First-principles data

formula; space group; functional; remark; result
Ni2Cu; I4/mmm; r2SCAN; -; "C11 343 GPa; C12 90.7 GPa; C13 163 GPa; C33 258 GPa; C44 120 GPa; C66 54.5 GPa"
Ca4RhIn; C2/c; r2SCAN; elastically unstable; "C44 11.1 GPa; C55 12.8 GPa; C66 -0.2 GPa; C15 11.1 GPa; C25 3.3 GPa; C35 -6.4 GPa"
Ca3IrCu; Pmmn; r2SCAN; -; "C44 6.8 GPa; C55 24.2 GPa; C66 38.1 GPa"
manganese bismuth selenide; C2/m; r2SCAN+rVV10; -; C46 -0.4 GPa
FePd2Se2; Ibam; r2SCAN; -; "C44 36.3 GPa; C55 26.8 GPa; C66 35.4 GPa"
BaSrZr2O6; P4/mmm; r2SCAN; -; "C11 329 GPa; C12 83.6 GPa; C13 81.6 GPa; C33 329 GPa; C44 82.6 GPa; C66 85.8 GPa"
LaTaN3; Cm; r2SCAN; -; "C11 196 GPa; C12 142 GPa; C13 37.0 GPa; C22 349 GPa; C23 155 GPa; C33 218 GPa"
Mn3Cr3Sn2O16; Cm; r2SCAN+U; -; "C44 49.2 GPa; C55 52.3 GPa; C66 81.4 GPa; C15 -2.9 GPa; C25 2.5 GPa; C35 0.5 GPa"
BaBiO(BO3); C2/m; r2SCAN; -; "C11 66.4 GPa; C12 25.1 GPa; C13 34.3 GPa; C22 178 GPa; C23 25.9 GPa; C33 93.2 GPa"
Cs4SnGeS6; Cm; r2SCAN+rVV10; -; "C11 29.5 GPa; C12 5.6 GPa; C13 13.9 GPa; C22 38.4 GPa; C23 7.8 GPa; C33 39.6 GPa"
NiRhBO5; P-1; r2SCAN+U; -; "C11 333 GPa; C12 129 GPa; C13 92.1 GPa; C22 308 GPa; C23 121 GPa; C33 279 GPa"
Ca2HfVO6; P21/c; r2SCAN+U; -; "C11 290 GPa; C12 149 GPa; C13 99.9 GPa; C22 307 GPa; C23 103 GPa; C33 328 GPa"